Calculations on O32 Ru1 Sn8 Zn15 [C2/m] with r²SCANh yield a formation enthalpy of -1.7 eV/atom.